crystal  symmetry  system  method  r2SCAN BTE lattice thermal conductivity along c at 300 K [W/mK]
Be2SiO4  R-3  temperature: 300, grain: 1000  DFT (r2SCAN)  80.95
Ba$_{2}$ZrTe$_{2}$Se$_{2}$  No. 55  temperature: 300  r²SCAN+rVV10  2.73